Simulation summary

alpha-Al$_2$O$_3$, N$_{O}$-V$_{O}$ associate, in its lowest form at each charge / DFT (r2SCAN) (remark: not checked against measurements) / Ω$_{rel}$ for q = +1 with E$_F$ at the valence-band maximum 4.9 Å³ / defect relaxation volume in charge state +1 at E$_F$ = E$_{CBM}$ 12.8 Å³ / change in formation energy per unit tensile biaxial strain in the (001) plane for charge state +1 with the Fermi level at the valence band maximum -25 meV/% / strain derivative of the defect formation energy for uniaxial stress along [100] (tensile strain positive), charge state +1, E$_F$ at the VBM, minimum over defect orientations -48 meV/% / strain coefficient of the formation energy (tension positive) for uniaxial loading along [100] with free lateral relaxation, most positive over orientations, charge +1, Fermi level at E$_V$ 16 meV/%
4H-SiC, Si$_{i}$, in its lowest form at each charge / DD-r2SCAN (remark: not checked against measurements) / Ω$_{rel}$ for q = +2 with E$_F$ at the valence-band maximum 11.4 Å³ / defect relaxation volume in charge state +2 at E$_F$ = E$_{CBM}$ 12.4 Å³ / change in formation energy per unit tensile biaxial strain in the (001) plane for charge state +2 with the Fermi level at the valence band maximum -287 meV/% / strain derivative of the defect formation energy under uniaxial tension along [100], charge state +2, Fermi level at the VBM -114 meV/%
monoclinic HfO$_2$ (P2$_1$/c), P$_{Hf}$, in its lowest form at each charge / DFT (r2SCAN) (remark: not checked against measurements) / Ω$_{rel}$ for q = +1 with E$_F$ at the valence-band maximum 3.8 Å³ / defect relaxation volume in charge state +1 at E$_F$ = E$_{CBM}$ 4.7 Å³ / change in formation energy per unit tensile biaxial strain in the (001) plane for charge state +1 with the Fermi level at the valence band maximum 33 meV/% / strain derivative of the defect formation energy under uniaxial tension along [100], charge state +1, Fermi level at the VBM -42 meV/%
IrAl (Pm-3m), Al$_{i}$, Al-Ir dumbbell on Ir's site, oriented about ⟨110⟩ / DFT (r2SCAN) / point-defect relaxation volume from a 108-site supercell calculation 27.5 Å³ / Bader charge of the Al interstitial 2.06 e
wurtzite AlN (P63mc), C on Al's site, in its lowest form at each charge / hybrid DFT (HSE06) (remark: not checked against measurements) / Ω$_{rel}$ for q = -1 with E$_F$ at the valence-band maximum -5.3 Å³ / defect relaxation volume in charge state -1 at E$_F$ = E$_{CBM}$ -12.3 Å³ / change in formation energy per unit tensile biaxial strain in the (001) plane for charge state -1 with the Fermi level at the valence band maximum -21 meV/% / strain derivative of the defect formation energy for uniaxial stress along [100] (tensile strain positive), charge state -1, E$_F$ at the VBM, minimum over defect orientations -55 meV/% / strain coefficient of the formation energy (tension positive) for uniaxial loading along [100] with free lateral relaxation, most positive over orientations, charge -1, Fermi level at E$_V$ 88 meV/%
Ag (Fm-3m), interstitial S / DFT (r2SCAN) / point-defect relaxation volume from a 216-site supercell calculation 32.9 Å³ / d$_{min}$(defect–Ag) 2.43 angstrom / QTAIM charge of the S defect atom -0.67 e
Si, As$_{Si}$-C$_{i}$ associate, in its lowest form at each charge / DD-r2SCAN / Ω$_{rel}$ for q = -1 with E$_F$ at the valence-band maximum 6.9 Å³ / defect relaxation volume in charge state -1 at E$_F$ = E$_{CBM}$ 9.6 Å³ / min. slope of formation energy vs. (001) biaxial tensile strain across orientational variants of the defect, q = -1, E$_F$ = VBM -158 meV/% / upper bound over defect orientations of the formation energy change per unit tensile biaxial strain in the (001) plane, charge -1, Fermi level at VBM 153 meV/% / strain derivative of the defect formation energy for uniaxial stress along [110] (tensile strain positive), charge state -1, E$_F$ at the VBM, minimum over defect orientations -92 meV/% / strain coefficient of the formation energy (tension positive) for uniaxial loading along [110] with free lateral relaxation, most positive over orientations, charge -1, Fermi level at E$_V$ 109 meV/%
c-In$_2$O$_3$, Co$_{In}$, in its lowest form at each charge / DD-r2SCAN (remark: not checked against measurements) / Ω$_{rel}$ for q = -1 with E$_F$ at the valence-band maximum -3.2 Å³ / defect relaxation volume in charge state -1 at E$_F$ = E$_{CBM}$ -8.9 Å³
InGaZnO$_4$ (P2/m), vanadium incorporated on the gallium sublattice, with its cations ordered, in its lowest form at each charge / DD-r2SCAN (remark: not checked against measurements) / Ω$_{rel}$ for q = +2 with E$_F$ at the valence-band maximum 5.6 Å³ / defect relaxation volume in charge state +2 at E$_F$ = E$_{CBM}$ 13.0 Å³ / change in formation energy per unit tensile biaxial strain in the (001) plane for charge state +2 with the Fermi level at the valence band maximum 119 meV/% / strain derivative of the defect formation energy under uniaxial tension along [100], charge state +2, Fermi level at the VBM 13 meV/%
ZnO, P$_{O}$, in its lowest form at each charge / DFT (r2SCAN) (remark: not checked against measurements) / Ω$_{rel}$ for q = -1 with E$_F$ at the valence-band maximum 12.6 Å³ / defect relaxation volume in charge state -1 at E$_F$ = E$_{CBM}$ 10.9 Å³ / change in formation energy per unit tensile biaxial strain in the (001) plane for charge state -1 with the Fermi level at the valence band maximum -105 meV/% / strain derivative of the defect formation energy under uniaxial tension along [100], charge state -1, Fermi level at the VBM -28 meV/%
rhombohedral LaAlO$_3$ (R-3c), Mg$_{Al}$, in its lowest form at each charge / hybrid DFT (HSE06) (remark: rough, as the host's stress is far from linear; not checked against measurements) / defect relaxation volume for q = 0 7.8 Å³
zinc blende BN, Li$_{i}$, in the lowest form on its migration path / hybrid DFT (HSE06) (remark: not checked against measurements) / Ω$_{rel}$ for q = +1 with E$_F$ at the valence-band maximum 5.7 Å³ / defect relaxation volume in charge state +1 at E$_F$ = E$_{CBM}$ 6.2 Å³
Rh, Pd$_{Rh}$-V$_{Rh}$ associate, in the lowest form on its migration path / RPBE (remark: a rival form or path lies close; the same calculation in PBEsol missed its lab check) / Ω$_{rel}$ -3.5 Å³
cubic Y$_2$O$_3$ (Ia-3), Ge$_{i}$, in the lowest form on its migration path / hybrid DFT (HSE06) (remark: a rival form or path lies close; not checked against measurements) / defect relaxation volume for q = 0 18.3 Å³
alpha-quartz SiO2 (P3221), F on O's site next to interstitial H, in its lowest form at each charge / DFT (r2SCAN) (remark: the pair may not be bound; not checked against measurements) / Ω$_{rel}$ for q = +2 with E$_F$ at the valence-band maximum -6.2 Å³ / defect relaxation volume in charge state +2 at E$_F$ = E$_{CBM}$ 23.7 Å³ / change in formation energy per unit tensile biaxial strain in the (001) plane for charge state +2 with the Fermi level at the valence band maximum 30 meV/% / strain derivative of the defect formation energy for uniaxial stress along [100] (tensile strain positive), charge state +2, E$_F$ at the VBM, minimum over defect orientations -13 meV/% / strain coefficient of the formation energy (tension positive) for uniaxial loading along [100] with free lateral relaxation, most positive over orientations, charge +2, Fermi level at E$_V$ 51 meV/%
CaF2-type NiSi$_2$, Cd$_{Ni}$ / RPBE (remark: not checked against measurements) / Ω$_{rel}$ 23.4 Å³ / rate of change of formation energy with (001) in-plane biaxial tensile strain -117 meV/% / strain derivative of the defect formation energy under uniaxial tension along [100] -34 meV/%
Al (Fm-3m), B$_{i}$, most stable site, B next to 6 Al / DFT (r2SCAN) (remark: rough, from a coarse k-mesh) / Ω$_{rel}$ 7.6 Å³
beta-Si$_3$N$_4$, H$_{i}$-H$_{i}$ associate, in its lowest form at each charge / DFT (r2SCAN) (remark: the pair may not be bound; not checked against measurements) / Ω$_{rel}$ for q = +2 with E$_F$ at the valence-band maximum 4.7 Å³ / defect relaxation volume in charge state +2 at E$_F$ = E$_{CBM}$ 9.3 Å³ / change in formation energy per unit tensile biaxial strain in the (001) plane for charge state +2 with the Fermi level at the valence band maximum -163 meV/% / strain derivative of the defect formation energy under uniaxial tension along [100], charge state +2, Fermi level at the VBM -47 meV/%
TiAl$_3$ (I4/mmm), C$_{i}$ diffusion, at the highest saddle for diffusion in three dimensions, C next to 1 Ti and 3 Al / DFT (r2SCAN) (remark: rough, from a coarse k-mesh) / Ω$_{rel}$ 9.7 Å³
hafnon (HfSiO$_4$), F$_{O}$, in its lowest form at each charge / hybrid DFT (HSE06) (remark: not checked against measurements) / Ω$_{rel}$ for q = +1 with E$_F$ at the valence-band maximum 1.2 Å³ / defect relaxation volume in charge state +1 at E$_F$ = E$_{CBM}$ 5.1 Å³ / change in formation energy per unit tensile biaxial strain in the (001) plane for charge state +1 with the Fermi level at the valence band maximum -19 meV/% / strain derivative of the defect formation energy for uniaxial stress along [100] (tensile strain positive), charge state +1, E$_F$ at the VBM, minimum over defect orientations -40 meV/% / strain coefficient of the formation energy (tension positive) for uniaxial loading along [100] with free lateral relaxation, most positive over orientations, charge +1, Fermi level at E$_V$ 21 meV/%
Al3V (I4/mmm), V on Al's site, the 4d Al site, D022 structure / DFT (r2SCAN) (remark: it's magnetic in only some functionals) / point-defect relaxation volume from a 256-site supercell calculation 1.5 Å³ / d$_{min}$(defect–Al) 2.65 angstrom / local magnetic moment of the V defect atom, positive when parallel to the cell's total moment 1.46 Bohr magnetons
Ru, Sn$_{Ru}$ / DFT (r2SCAN) (remark: the same calculation in PBEsol missed its lab check) / Ω$_{rel}$ 5.9 Å³ / rate of change of formation energy with (001) in-plane biaxial tensile strain -128 meV/% / strain derivative of the defect formation energy under uniaxial tension along [100] -47 meV/%
C16 CuAl$_2$, Zn$_{Cu}$ / RPBE (remark: not checked against measurements) / Ω$_{rel}$ 4.6 Å³ / rate of change of formation energy with (001) in-plane biaxial tensile strain -34 meV/% / strain derivative of the defect formation energy under uniaxial tension along [100] -11 meV/%
m-ZrO$_2$, Co$_{Zr}$, in its lowest form at each charge / DD-r2SCAN (remark: not checked against measurements) / Ω$_{rel}$ for q = -2 with E$_F$ at the valence-band maximum 2.9 Å³ / defect relaxation volume in charge state -2 at E$_F$ = E$_{CBM}$ 2.2 Å³
C (Fd-3m), Al$_{C}$-B$_{C}$ associate, in its lowest form at each charge / DD-r2SCAN / Ω$_{rel}$ for q = -1 with E$_F$ at the valence-band maximum 11.5 Å³ / defect relaxation volume in charge state -1 at E$_F$ = E$_{CBM}$ 10.6 Å³ / change in formation energy per unit tensile biaxial strain in the (001) plane for charge state -1 with the Fermi level at the valence band maximum -599 meV/% / strain derivative of the defect formation energy for uniaxial stress along [110] (tensile strain positive), charge state -1, E$_F$ at the VBM, minimum over defect orientations -338 meV/% / strain coefficient of the formation energy (tension positive) for uniaxial loading along [110] with free lateral relaxation, most positive over orientations, charge -1, Fermi level at E$_V$ -255 meV/%
rutile SnO$_2$, H$_{i}$, in its lowest form at each charge / DFT (r2SCAN) (remark: not checked against measurements) / Ω$_{rel}$ for q = +1 with E$_F$ at the valence-band maximum 2.0 Å³ / defect relaxation volume in charge state +1 at E$_F$ = E$_{CBM}$ 10.6 Å³ / change in formation energy per unit tensile biaxial strain in the (001) plane for charge state +1 with the Fermi level at the valence band maximum -30 meV/% / strain derivative of the defect formation energy for uniaxial stress along [100] (tensile strain positive), charge state +1, E$_F$ at the VBM, minimum over defect orientations -36 meV/% / strain coefficient of the formation energy (tension positive) for uniaxial loading along [100] with free lateral relaxation, most positive over orientations, charge +1, Fermi level at E$_V$ 24 meV/%
GaSb (F-43m), Al on Ga's site at the antiphase boundary on (110), charge 0 / r2SCAN (VASP) / relaxation volume at a bulk-like site far from the fault plane 1.4 Å³
HfZrO$_4$ (Pc), H$_{i}$-O$_{i}$ associate, an ordered alloy, in its lowest form at each charge / DD-r2SCAN (remark: not checked against measurements) / Ω$_{rel}$ for q = -1 with E$_F$ at the valence-band maximum 9.4 Å³ / defect relaxation volume in charge state -1 at E$_F$ = E$_{CBM}$ 7.2 Å³ / change in formation energy per unit tensile biaxial strain in the (001) plane for charge state -1 with the Fermi level at the valence band maximum -106 meV/% / strain derivative of the defect formation energy under uniaxial tension along [100], charge state -1, Fermi level at the VBM -27 meV/%
Au, Cu$_{Au}$-V$_{Au}$ associate, in the lowest form on its migration path / DFT-PBEsol (remark: a rival form or path lies close; this method missed its lab check) / Ω$_{rel}$ -11.5 Å³